First-principles data

Within DFT-HSE06, CaO$_{6}$Sr$_{5}$ (No. 12) is found to have a total magnetic moment per atom of 0.00 μ_B/atom. Te2O5 (P21) was studied in r²SCAN+rVV10, averaged at 300 K, where its ⟨m$_{h}$*⟩ equals 3.62 m_0. CrNa$_{2}$O$_{4}$Rb (No. 121) was studied in r²SCAN+U, where its max. atomic moment equals 0.79 μB, its μ$_{0M}$ equals 0.00 T and its magnetic energy difference ΔE = E$_{other}$ − E$_{FM}$ (lowest-energy other order) equals -2 meV per magnetic atom. a (111)-oriented BiCsHg$_{3}$ surface (No. 63) was studied in r²SCAN+rVV10, where its surface energy equals 0.40 J/m². Within r²SCAN+U, Mo$_{2}$Ni$_{3}$O$_{11}$Te (No. 12) is found to have a shear modulus of 53 GPa and a tensile modulus of 136 GPa. Be$_{2}$Hf (No. 191) was studied in DFT-r2SCAN, where its mean atomic volume equals 13.1 Å3/atom. Tb7NiI12 (R-3) was studied in r²SCAN with the gap of HSE06, with independent particles, where its extinction coefficient κ of the film at a wavelength of 248 nm equals 1.03 and its Re(ñ) of the film at 248 nm equals 2.36. a (11$\bar{2}$3)-oriented Ni2In-type CaF$_{2}$ surface (No. 194) was studied in r²SCAN+rVV10, where its valence band maximum below the vacuum level equals 7.63 eV. As measured, CaF2 (Fm-3m) has an ionisation energy of 11.96 eV (printed as work function, Fermi energy plus half the gap). a (131)-oriented CLa$_{3}$Sb surface (No. 63) was studied in DFT-r2SCAN, where its vacuum work function equals 2.52 eV. Within DFT-r2SCAN, Sc3Au4Al7 (C2/m) is found to have an ω$_{max}$(Γ) without LO-TO splitting of 358 cm-1, a min. optical phonon freq. of 62 cm-1 and an in-phase vibration frequency of Sc and its periodic replicas of 174.6 cm-1. Within DFT-r2SCAN, Ba2TiO4 (P21/c) is found to have a mass density of 5.16 g/cm3, a ΔE vs. competing phases of -22 meV atom⁻¹ and a cohesion energy of 6.15 eV atom⁻¹. In experiments on it, the density is 5.3 g/cm³ (pycnometric). Hf$_{3}$N$_{4}$Zr (No. 221) was studied in anisotropic Eliashberg theory in r²SCAN, where its superconducting transition temperature from anisotropic Eliashberg theory with the r2SCAN functional equals 13.6 K.